Calculated properties

Calculations on In4NP2As [R3m, rhombohedral] with DFT-PBE yield a G_H of 26.89 GPa, an isotropic Young's modulus in the Voigt–Reuss–Hill (VRH) scheme of 70.36 GPa, a C11 of 97.73 GPa, a C12 of 43.04 GPa, a C13 of 37.17 GPa and a C33 of 122.2 GPa. Calculations on titanium dioxide [P3121, trigonal] with rigid-ion Morse (force field) yield a G_H of 17.83 GPa, an isotropic Young's modulus in the Voigt–Reuss–Hill (VRH) scheme of 49.85 GPa, a C11 of 111.8 GPa, a C12 of 56.80 GPa, a C13 of 72.13 GPa and a C33 of 111.2 GPa. When TiO2 (phase not stated) is measured, the shear modulus is 111 GPa and the Young's modulus is 287 GPa (single crystal). With SevenNet-l3i5 (machine-learned potential), we obtain for lutetium tantalate [Cmmm, orthorhombic] a G_H of 81.30 GPa, an isotropic Young's modulus in the Voigt–Reuss–Hill (VRH) scheme of 212.8 GPa, a Poisson's ratio (Hill) of 0.309, a polycrystalline longitudinal sound velocity of 5.734 km s⁻¹, a shear sound speed (polycrystalline) of 3.017 km s⁻¹ and a Θ_D (elastic) of 427.0 K. With SevenNet-l3i5 (machine-learned potential), we obtain for Ta4CN3 [Pm-3m] a G_H of 79.01 GPa, an isotropic Young's modulus in the Voigt–Reuss–Hill (VRH) scheme of 220.2 GPa, a C11 of 595.3 GPa, a C12 of 219.8 GPa, a C44 of 40.28 GPa and a Poisson's ratio (Hill) of 0.394. With MACE-MPA-0 (machine-learned potential), we obtain for ordered HfTa0.5Nb0.5C2 [C2/m, monoclinic] a G_H of 213.2 GPa, an isotropic Young's modulus in the Voigt–Reuss–Hill (VRH) scheme of 523.4 GPa, a Poisson's ratio (Hill) of 0.227, a polycrystalline longitudinal sound velocity of 7.122 km s⁻¹, a shear sound speed (polycrystalline) of 4.231 km s⁻¹ and a Θ_D (elastic) of 612.1 K. With MACE-MPA-0 (machine-learned potential), we obtain for SnSiC2 [P3m1] a G_H of 80.11 GPa, an isotropic Young's modulus in the Voigt–Reuss–Hill (VRH) scheme of 204.9 GPa, a C11 of 267.1 GPa, a C12 of 102.0 GPa, a C13 of 86.86 GPa and a C33 of 305.0 GPa. Calculations on CSi3 [Cmcm, orthorhombic] with PET-OMat-S (machine-learned potential) yield a G_H of 78.54 GPa, an isotropic Young's modulus in the Voigt–Reuss–Hill (VRH) scheme of 194.6 GPa, a Poisson's ratio (Hill) of 0.239, a calculated Vickers hardness (empirical relation) of 11.86 GPa, a polycrystalline longitudinal sound velocity of 9.279 km s⁻¹ and a shear sound speed (polycrystalline) of 5.436 km s⁻¹. Calculations on WC-type zirconium monosulfide with MACE-MPA-0 (machine-learned potential) yield a G_H of 95.73 GPa, an isotropic Young's modulus in the Voigt–Reuss–Hill (VRH) scheme of 246.7 GPa, a C11 of 297.7 GPa, a C12 of 134.1 GPa, a C13 of 145.0 GPa and a C33 of 306.5 GPa. With DFT-r2SCAN, we obtain for Ga3NAs2 [I-4m2, tetragonal] (same cell size and shape as Al3NAs2) a G_H of 49.03 GPa, an isotropic Young's modulus in the Voigt–Reuss–Hill (VRH) scheme of 128.7 GPa, a C11 of 206.1 GPa, a C12 of 55.62 GPa, a C13 of 86.66 GPa and a C33 of 159.5 GPa. Calculations on Zr3GeO8 [C2/m, monoclinic] with MACE-MPA-0 (machine-learned potential) yield a G_H of 85.25 GPa, an isotropic Young's modulus in the Voigt–Reuss–Hill (VRH) scheme of 221.3 GPa, a Poisson's ratio (Hill) of 0.298, a polycrystalline longitudinal sound velocity of 7.473 km s⁻¹, a shear sound speed (polycrystalline) of 4.010 km s⁻¹ and a Θ_D (elastic) of 576.3 K. Calculations on AgBeN [P21/c] with PET-MAD-S 1.6 (machine-learned potential) yield a G_H of 37.58 GPa, an isotropic Young's modulus in the Voigt–Reuss–Hill (VRH) scheme of 100.7 GPa, a Poisson's ratio (Hill) of 0.339, a polycrystalline longitudinal sound velocity of 4.963 km s⁻¹, a shear sound speed (polycrystalline) of 2.449 km s⁻¹ and a Θ_D (elastic) of 362.0 K. With MACE-MPA-0 (machine-learned potential), we obtain for VNb2TaO8 [P2/m] a G_H of 62.04 GPa, an isotropic Young's modulus in the Voigt–Reuss–Hill (VRH) scheme of 164.1 GPa, a Poisson's ratio (Hill) of 0.323, a polycrystalline longitudinal sound velocity of 6.175 km s⁻¹, a shear sound speed (polycrystalline) of 3.159 km s⁻¹ and a Θ_D (elastic) of 458.3 K. With EAM (force field), we obtain for TaMo5 [P2/m, monoclinic] a G_H of 114.1 GPa and an isotropic Young's modulus in the Voigt–Reuss–Hill (VRH) scheme of 297.9 GPa. Calculations on ordered Mg0.4Zn0.6O [R3m, rhombohedral] with MACE-MPA-0 (machine-learned potential) yield a G_H of 44.73 GPa, an isotropic Young's modulus in the Voigt–Reuss–Hill (VRH) scheme of 119.8 GPa, a C11 of 204.2 GPa, a C12 of 94.10 GPa, a C13 of 76.74 GPa and a C33 of 209.5 GPa. With PET-MAD-S 1.6 (machine-learned potential), we obtain for Al7PAs6 [R3] a G_H of 40.76 GPa, an isotropic Young's modulus in the Voigt–Reuss–Hill (VRH) scheme of 102.3 GPa, a C11 of 132.0 GPa, a C12 of 42.67 GPa, a C13 of 34.07 GPa and a C33 of 140.4 GPa. Calculations on Mn3S4 [Fd-3m, cubic] with PET-OMat-S (machine-learned potential) (remark: not the ground state) yield a G_H of 23.10 GPa, an isotropic Young's modulus in the Voigt–Reuss–Hill (VRH) scheme of 51.34 GPa, a C11 of 33.54 GPa, a C12 of 16.23 GPa, a C44 of 43.47 GPa and a Poisson's ratio (Hill) of 0.111. Calculations on GeSSe [P63mc] with PBE+D3(BJ) yield a G_H of 21.62 GPa, an isotropic Young's modulus in the Voigt–Reuss–Hill (VRH) scheme of 54.70 GPa, a C11 of 124.6 GPa, a C12 of 48.07 GPa, a C13 of 13.36 GPa and a C33 of 34.13 GPa. Calculations on Cd5HgS3Te3 [P3m1] with Stillinger-Weber (force field) yield a G_H of 24.12 GPa, an isotropic Young's modulus in the Voigt–Reuss–Hill (VRH) scheme of 62.29 GPa, a C11 of 80.13 GPa, a C12 of 33.96 GPa, a C13 of 32.02 GPa and a C33 of 91.73 GPa. Calculations on Cu3Au-type AuAg3 with EAM (force field) yield a G_H of 34.29 GPa, an isotropic Young's modulus in the Voigt–Reuss–Hill (VRH) scheme of 93.42 GPa, a C11 of 137.2 GPa, a C12 of 100.6 GPa, a C44 of 52.19 GPa and a Poisson's ratio (Hill) of 0.362. Calculations on Ti5RuAlC3 [R3m] with MACE-MPA-0 (machine-learned potential) yield a G_H of 86.44 GPa, an isotropic Young's modulus in the Voigt–Reuss–Hill (VRH) scheme of 222.3 GPa, a C11 of 340.1 GPa, a C12 of 119.0 GPa, a C13 of 95.23 GPa and a C33 of 272.5 GPa. Calculations on B2NP [P3m1] with PET-OMat-S (machine-learned potential) yield a G_H of 166.0 GPa, an isotropic Young's modulus in the Voigt–Reuss–Hill (VRH) scheme of 395.9 GPa, a C11 of 392.6 GPa, a C12 of 109.1 GPa, a C13 of 83.63 GPa and a C33 of 621.5 GPa. With PET-OMAD-S (machine-learned potential), we obtain for ordered Cd2SnS2Te0.5Se0.5 [Amm2, orthorhombic] a G_H of 17.40 GPa, an isotropic Young's modulus in the Voigt–Reuss–Hill (VRH) scheme of 46.49 GPa, a Poisson's ratio (Hill) of 0.336, a polycrystalline longitudinal sound velocity of 3.373 km s⁻¹, a shear sound speed (polycrystalline) of 1.677 km s⁻¹ and a Θ_D (elastic) of 197.5 K. With EAM (force field), we obtain for Pt [Fm-3m] a G_H of 62.16 GPa, an isotropic Young's modulus in the Voigt–Reuss–Hill (VRH) scheme of 173.7 GPa, a C11 of 341.9 GPa, a C12 of 250.1 GPa, a C44 of 76.14 GPa and a Poisson's ratio (Hill) of 0.397. When it is measured, the shear modulus is 60.8 GPa (293 K), the Young's modulus is 168 GPa (isotropic), the C11 is 346.7 GPa (cubic, single crystal), the C12 is 251 GPa (fcc), the C44 is 76.5 GPa (fcc) and the Poisson's ratio is 0.396 (fcc, 298 K, annealed). Calculations on ordered GaP0.2As0.8 [R3m, rhombohedral] with PET-OMat-S (machine-learned potential) yield a G_H of 39.91 GPa, an isotropic Young's modulus in the Voigt–Reuss–Hill (VRH) scheme of 98.74 GPa, a C11 of 122.3 GPa, a C12 of 36.57 GPa, a C13 of 28.61 GPa and a C33 of 130.8 GPa.